Computed values

## diamond-cubic Ge [Fd-3m, no. 227], Cu substitutional (CuGe), at the measured lattice, charge -2, spin 1/2, about Cs symmetry, nucleus: Ge with 1 Cu at 2.35 Å and 3 Ge at 2.44 to 2.46 Å, with the most spin
r2SCAN on HSE06 geometries results
remark: probably depends on the cell's size; sensitive to the k-mesh; the isotropic part lacks core polarization
isotropic ⁷³Ge hyperfine constant: -73.3 MHz
anisotropic ⁷³Ge hyperfine coupling constant b (A∥ = a + 2b): -8.34 MHz